compound & case & functional & remark & result \\
\hline
amorphous gallium zinc oxide with an atomic Ga:Zn ratio of 1:5 & Zn atom (bonded to 4 O; 3.42 Å from the defect) at an O vacancy holding two H (charge 0; as two H on metals; the missing O was bonded to 4 Zn; nearest metals Zn at 1.7 Å, Zn at 1.8 Å, Zn at 2.8 Å, Zn at 2.9 Å and Zn at 3.7 Å) & HSE06 on r²SCAN geometries & such values missed their lab check; a learned potential made the glass & zinc-67 quadrupolar coupling C_Q -15.6 MHz \\
amorphous indium zinc oxide with an atomic In:Zn ratio of 1:2 & Zn atom (bonded to 4 O at 1.95 to 1.99 Å), quenched structure 1, no defects & LAK on r²SCAN geometries & such values missed their lab check; a learned potential made the glass & zinc-67 quadrupolar coupling C_Q 6.9 MHz \\
amorphous InGaZnO$_{4}$ (a-InGaZnO$_{4}$) & Zn atom (bonded to 3 O; to 4 O without the defect; 3.97 Å from the defect) at interstitial H (charge -1; as a hydroxyl; nearest metals Ga at 2.3 Å, In at 2.4 Å, Ga at 2.4 Å, Ga at 2.6 Å and In at 3.0 Å) & HSE06 on r²SCAN geometries & such values missed their lab check; a learned potential made the glass; metals trap two of the electrons, and in HSE06 such forms are almost never as stable as charge +1; includes a lasting rearrangement of the glass & zinc-67 quadrupolar coupling C_Q -48.4 MHz \\
amorphous indium zinc oxide with an atomic In:Zn ratio of 5:1 & Zn atom (neighbours O at 1.82, 1.91, 1.99 and 2.25 Å; nearest metal Zn at 2.88 Å; 2.77 Å from the defect) at interstitial H (charge +1; as a hydroxyl; nearest metals Zn at 2.6 Å, In at 2.7 Å, Zn at 2.8 Å, In at 2.9 Å and In at 3.2 Å) & r²SCAN & such values missed their lab check; a learned potential made the glass & zinc-67 quadrupolar coupling C_Q -38.4 MHz; EFG asymmetry parameter η 0.85 \\
amorphous In-Ga-Zn-O (In:Ga:Zn = 3:1:2) & Zn atom (bonded to 5 O; 2.29 Å from the defect) at interstitial H (charge +1; as a hydroxyl; nearest metals Zn at 2.3 Å, Zn at 2.3 Å, Zn at 2.5 Å, In at 2.6 Å and In at 2.7 Å) & r²SCAN & such values missed their lab check; a learned potential made the glass & zinc-67 quadrupolar coupling C_Q -13.5 MHz; EFG asymmetry parameter η 0.70 \\
amorphous In-Ga-Zn-O (In:Ga:Zn = 2:1:2) & Zn atom (bonded to 4 O at 1.94 to 2.08 Å) (the lower in coupling of 2 such), quenched structure 1, no defects & LAK on r²SCAN geometries & such values missed their lab check; a learned potential made the glass & zinc-67 quadrupolar coupling C_Q 17.5 MHz \\
amorphous In-Ga-Zn-O (In:Ga:Zn = 1:3:2) & Zn atom (neighbours O at 2.01, 2.01, 2.09, 2.10 and 2.21 Å; nearest metal Ga at 2.88 Å; 2.74 Å from the defect) at an O vacancy (charge +2; the missing O was bonded to 2 In and 1 Zn; nearest metals In at 2.2 Å, In at 2.5 Å, Zn at 2.7 Å, Ga at 3.4 Å and Ga at 3.5 Å) & r²SCAN & such values missed their lab check; a learned potential made the glass; includes a lasting rearrangement of the glass & zinc-67 quadrupolar coupling C_Q 29.6 MHz; EFG asymmetry parameter η 0.07 \\
amorphous gallium zinc oxide with an atomic Ga:Zn ratio of 1:2 & Zn atom (bonded to 5 O; 3.26 Å from the defect) at interstitial H (charge -1; as H on metal; nearest metals Zn at 1.6 Å, Zn at 1.8 Å, Ga at 2.8 Å, Ga at 2.9 Å and Ga at 3.1 Å) & r²SCAN & such values missed their lab check; a learned potential made the glass; usually not the lowest form at this charge & zinc-67 quadrupolar coupling C_Q 16.7 MHz; EFG asymmetry parameter η 0.44 \\
amorphous indium zinc oxide with an atomic In:Zn ratio of 1:3 & Zn atom (neighbours O at 1.95, 1.99, 2.03 and 2.11 Å; nearest metal Zn at 2.89 Å; 2.04 Å from the defect) at an O vacancy (charge +2; the missing O was bonded to 1 In and 4 Zn; nearest metals Zn at 2.0 Å, Zn at 2.0 Å, In at 2.3 Å, Zn at 2.8 Å and Zn at 2.9 Å) & LAK on r²SCAN geometries & such values missed their lab check; a learned potential made the glass & zinc-67 quadrupolar coupling C_Q 26.3 MHz; EFG asymmetry parameter η 0.67 \\
amorphous In-Ga-Zn-O (In:Ga:Zn = 1:1:4) & Zn atom (bonded to 4 O; 3.90 Å from the defect) at an O vacancy (charge 0; the missing O was bonded to 1 In, 1 Ga and 1 Zn; nearest metals Ga at 1.4 Å, Zn at 1.5 Å, In at 2.8 Å, Ga at 3.3 Å and Zn at 3.5 Å) & LAK on r²SCAN geometries & such values missed their lab check; a learned potential made the glass & zinc-67 quadrupolar coupling C_Q -15.8 MHz \\
amorphous indium zinc oxide with an atomic In:Zn ratio of 2:1 & Zn atom (bonded to 4 O; 2.94 Å from the defect) at an O vacancy holding one H (charge -1; as H on metal; the missing O was bonded to 3 In and 1 Zn; nearest metals Zn at 1.8 Å, In at 1.8 Å, In at 2.2 Å, Zn at 2.9 Å and In at 3.2 Å) & HSE06 on r²SCAN geometries & such values missed their lab check; a learned potential made the glass; it may ionize in a larger cell; metals trap two of the electrons, and in HSE06 such forms are almost never as stable as charge +1 & zinc-67 quadrupolar coupling C_Q 22.0 MHz \\
amorphous In-Ga-Zn-O (In:Ga:Zn = 4:2:3) & Zn atom (bonded to 5 O; 2.75 Å from the defect) at interstitial H (charge -1; as a hydroxyl; nearest metals Ga at 2.4 Å, Zn at 2.6 Å, Zn at 2.8 Å, In at 2.9 Å and Ga at 3.0 Å) & r²SCAN & such values missed their lab check; a learned potential made the glass; metals trap two of the electrons, and in HSE06 such forms are almost never as stable as charge +1 & zinc-67 quadrupolar coupling C_Q 14.8 MHz; EFG asymmetry parameter η 0.82 \\
amorphous In-Ga-Zn-O (In:Ga:Zn = 10:1:1) & Zn atom (bonded to 4 O; 2.57 Å from the defect) at interstitial H (charge -1; as a hydroxyl; nearest metals In at 2.6 Å, Zn at 2.6 Å, In at 2.7 Å, In at 2.8 Å and Zn at 2.9 Å) & r²SCAN & such values missed their lab check; a learned potential made the glass; it may ionize in a larger cell; metals trap two of the electrons, and in HSE06 such forms are almost never as stable as charge +1 & zinc-67 quadrupolar coupling C_Q -17.5 MHz; EFG asymmetry parameter η 0.77 \\
amorphous In-Ga-Zn-O (In:Ga:Zn = 1:2:1) & Zn atom (bonded to 4 O; 3.69 Å from the defect) at interstitial H (charge -1; as H on metal; nearest metals Ga at 1.7 Å, In at 2.1 Å, In at 2.4 Å, Zn at 2.8 Å and In at 3.0 Å) & LAK on r²SCAN geometries & such values missed their lab check; a learned potential made the glass; usually not the lowest form at this charge; includes a lasting rearrangement of the glass & zinc-67 quadrupolar coupling C_Q -21.3 MHz \\
amorphous In-Ga-Zn oxide (In:Ga:Zn = 1:1:2) & Zn atom (bonded to 4 O; 3.67 Å from the defect) at an O vacancy (charge +2; the missing O was bonded to 1 In and 3 Zn; nearest metals In at 2.1 Å, Zn at 2.3 Å, Zn at 2.5 Å, Zn at 2.8 Å and Ga at 3.4 Å) & LAK on r²SCAN geometries & such values missed their lab check; a learned potential made the glass & zinc-67 quadrupolar coupling C_Q -27.3 MHz \\
amorphous indium zinc oxide with an atomic In:Zn ratio of 1:5 & Zn atom (with a share of the trapped electrons; neighbours O at 1.98, 2.00 and 2.13 Å; nearest metal Zn at 2.56 Å; 1.74 Å from the defect) at an O vacancy (charge 0; the missing O was bonded to 4 Zn; nearest metals Zn at 1.7 Å, Zn at 1.9 Å, Zn at 2.1 Å, Zn at 2.8 Å and Zn at 2.9 Å) & HSE06 on r²SCAN geometries & such values missed their lab check; a learned potential made the glass; it may ionize in a larger cell & zinc-67 quadrupolar coupling C_Q 11.0 MHz; EFG asymmetry parameter η 0.12 \\
amorphous In-Ga-Zn-O (In:Ga:Zn = 5:1:3) & Zn atom (bonded to 4 O at 1.89 to 2.00 Å), quenched structure 2, no defects & LAK on r²SCAN geometries & such values missed their lab check; a learned potential made the glass & zinc-67 quadrupolar coupling C_Q 21.4 MHz \\
amorphous In-Ga-Zn-O (In:Ga:Zn = 5:1:6) & Zn atom (bonded to 4 O at 1.96 to 2.06 Å), quenched structure 3, no defects & r²SCAN & such values missed their lab check; a learned potential made the glass & zinc-67 quadrupolar coupling C_Q 13.7 MHz; EFG asymmetry parameter η 0.39 \\
amorphous In-Ga-Zn-O (In:Ga:Zn = 2:1:1) & Zn atom (neighbours O at 1.89, 1.94 and 1.98 Å; H at 1.67 Å; nearest metal Zn at 2.99 Å; 1.67 Å from the defect) at an O vacancy holding one H (charge -1; as H on metal; the missing O was bonded to 3 In and 1 Zn; nearest metals Zn at 1.8 Å, In at 2.2 Å, In at 2.7 Å, In at 2.8 Å and In at 3.4 Å) & r²SCAN & such values missed their lab check; a learned potential made the glass; it may ionize in a larger cell; metals trap two of the electrons, and in HSE06 such forms are almost never as stable as charge +1 & zinc-67 quadrupolar coupling C_Q 13.9 MHz; EFG asymmetry parameter η 0.64 \\
amorphous In-Ga-Zn-O (In:Ga:Zn = 2:3:1) & Zn atom (bonded to 5 O; 3.48 Å from the defect) at interstitial H (charge +1; as a hydroxyl; nearest metals Ga at 2.4 Å, Ga at 2.5 Å, Ga at 2.8 Å, Ga at 2.8 Å and In at 3.2 Å) & HSE06 on r²SCAN geometries & such values missed their lab check; a learned potential made the glass & zinc-67 quadrupolar coupling C_Q 25.3 MHz \\
amorphous In-Ga-Zn-O (In:Ga:Zn = 2:1:3) & Zn atom (bonded to 4 O; to 3 O without the defect; 2.67 Å from the defect) at interstitial H (charge +1; as a hydroxyl; nearest metals Zn at 2.3 Å, Zn at 2.3 Å, Zn at 2.7 Å, Zn at 2.7 Å and Ga at 2.8 Å) & r²SCAN & such values missed their lab check; a learned potential made the glass & zinc-67 quadrupolar coupling C_Q 35.7 MHz; EFG asymmetry parameter η 0.72 \\